First-principles data

- fluorinated (111) facet of bixbyite Y2O3 carrying 3.1 F per square nanometre, reaction Y* + 3 F* + 2 pyridine(g) → Y vacancy + YF3(py)2(g) (py = pyridine) at a top Y atom (originally bonded to 3 O and 3 F), A = 1.94 nm² per surface cell: rev-vdW-DF2//r2SCAN+rVV10 (remark: not checked against measurements) overall reaction energy per atom removed 5.43 eV
- iridium (Ir) (Fm-3m), Sn impurity on the (111) surface, Sn adsorbed at a threefold hcp site on the terrace, one every 8.1 Å along the step direction, unreconstructed (332) vicinal with 12.5 Å wide terraces and close-packed type-B steps (triangular microfacets): DFT-PBEsol height above the unrelaxed terrace 2.12 Å, shortest Sn-Ir distance 2.70 Å
- hafnium silicate (HfSiO4) (I4_1/amd), lanthanum substitutional on hafnium, charge 0, spin 1/2, about C1 symmetry, nucleus: Hf with 8 O at 2.03 to 2.30 Å, 2.09 Å from the atom with the most spin: DFT-HSE06 (remark: the defect's images may have set the spin's place; the isotropic part lacks core polarization) isotropic ¹⁷⁷Hf hyperfine coupling a -17.7 MHz, axial ¹⁷⁷Hf hyperfine coupling b (A∥ = a + 2b) -0.59 MHz
- amorphous 3:2:1 indium-gallium-zinc oxide, O atom (neighbours Ga at 1.96 Å (which has 5 O), Zn at 1.97 Å (4 O), Zn at 2.04 Å (5 O), In at 2.32 Å (6 O)), pristine, quenched model 3, 1 eV broadening, energies calibrated against the measured ZnO peak: LAK with a full core hole on r2SCAN geometries (remark: such values missed their lab check; a learned potential made the glass) onset of the O K-edge absorption (where the cross-section reaches 0.25 Mb) 531.77 eV, centroid of the O K-edge absorption (over 528 to 548 eV) 538.73 eV, peak energy of the O K-edge absorption (1st of 3 peaks) 533.5 eV, peak energy of the O K-edge absorption (2nd of 3 peaks) 540.6 eV, peak energy of the O K-edge absorption (3rd of 3 peaks) 544.9 eV